{"formula": "Ti2Ta2Zn(001)", "sg": "Fmmm, No. 69", "case": "t_film = 11.0 Å", "xc": "SOGGA", "work function [eV]": 4.91}
{"formula": "LaIrZn", "case": "(11-20)-cut slab, ~11 Å thick, outermost Ir replaced by Co", "xc": "r²SCAN", "work function [eV]": 3.27}
{"formula": "CaBi", "sg": "P4/mmm", "case": "(110) surface, 7.9 Å film", "xc": "r²SCAN", "work function [eV]": 3.23}
{"formula": "Ca3La2(11-20)", "sg": "R-3m, No. 166", "case": "t_film = 3.7 Å", "xc": "HSE", "work function [eV]": 2.91}
{"formula": "Ca3MgIn4(110)", "sg": "P4/mmm, No. 123", "case": "t_film = 5.3 Å", "xc": "r²SCAN", "remark": "doubtful: the cells may differ in a second way, such as a distortion that only some of them made, so their differences needn't come from the stated change", "work function [eV]": 3.11}
{"formula": "MnCoGa(100)", "sg": "I4mm, No. 107", "case": "t_film = 4.4 Å", "xc": "r²SCAN", "work function [eV]": 3.94}
{"formula": "Au3O4(001)", "sg": "P2_1/c, No. 14", "case": "t_film = 8.1 Å", "xc": "GGA-PBEsol", "work function [eV]": 6.74}
{"formula": "CaCoSb2", "sg": "P4/nmm", "case": "(101) surface, 7.8 Å film", "xc": "r²SCAN", "work function [eV]": 4.49}
{"formula": "FeCo3Pd3", "sg": "Imm2", "case": "(100) surface, 6.6 Å film", "xc": "HSE", "work function [eV]": 4.13}
{"formula": "Ni4Cu5(100)", "sg": "I4/mmm, No. 139", "case": "t_film = 11.2 Å", "xc": "GGA-PBEsol", "work function [eV]": 4.63}
{"formula": "Zr2NiSi2(010)", "sg": "C2/m, No. 12", "case": "t_film = 7.7 Å", "xc": "r²SCAN", "work function [eV]": 4.10}
{"formula": "Mg3Si2", "case": "(100)-cut slab, ~8 Å thick, outermost Mg replaced by Li", "xc": "GGA-PBEsol", "work function [eV]": 3.67}
{"formula": "NbW4Mo(100)", "sg": "C2/m, No. 12", "case": "t_film = 15.5 Å", "xc": "r²SCAN", "work function [eV]": 4.26}
{"formula": "Pt2Ni2Cu5Al(100)", "sg": "C2, No. 5", "case": "t_film = 8.4 Å", "xc": "HISS", "work function [eV]": 4.90}
{"formula": "Hf2Au3(110)", "sg": "I4/mmm, No. 139", "case": "t_film = 7.3 Å", "xc": "HSE", "work function [eV]": 4.43}
{"formula": "ZrMoO4(100)", "sg": "Cmmm, No. 65", "case": "t_film = 10.0 Å", "xc": "r²SCAN", "work function [eV]": 4.87}
{"formula": "TaNb4Ga3(101)", "sg": "I4/mcm, No. 140", "case": "t_film = 11.3 Å", "xc": "GGA-PBEsol", "work function [eV]": 4.13}
{"formula": "ordered In0.5Ga0.5As0.5Sb0.5(110)", "sg": "P4mm, No. 99", "case": "t_film = 16.1 Å", "xc": "HISS", "work function [eV]": 4.42}
{"formula": "AuNiSb(110)", "sg": "F-43m, No. 216", "case": "t_film = 6.4 Å", "xc": "MS-B86bl", "work function [eV]": 4.61}
{"formula": "FeCoNi2(11-20)", "sg": "P-3m1, No. 164", "case": "t_film = 6.2 Å", "xc": "EV93", "work function [eV]": 3.75}
{"formula": "Fe5Ga(100)", "sg": "Cmmm, No. 65", "case": "t_film = 5.9 Å", "xc": "GGA-PBEsol", "work function [eV]": 4.93}
{"formula": "BaMg3(110)", "sg": "Fm-3m, No. 225", "case": "t_film = 11.0 Å", "xc": "N12-SX", "work function [eV]": 2.23}
{"formula": "Hf2WSi2", "sg": "P4/mbm", "case": "(100) surface, 9.9 Å film", "xc": "r²SCAN", "work function [eV]": 4.11}
{"formula": "U2Ru2Sn", "sg": "P4/mbm", "case": "(100) surface, 3.7 Å film", "xc": "r2SCAN+SOC", "work function [eV]": 3.11}